First-principles data

Q: What does r2SCAN+rVV10 give for a surface Cu atom (bonded to H and 9 Cu; level with the adsorbate-free surface's top heavy atom; one of 2 alike) beside the adsorbed product of the step NH2* → NH* + H* (earlier: NH2 is adsorbed alone) on adsorbate-free Cu (111) facet (coverage 1.14 per nm²) (remark: the product may have lower forms)?
A: The bond length Cu-H is 1.72 Å, the shortest bond length Cu-Cu is 2.47 Å and the longest bond length Cu-Cu is 2.55 Å.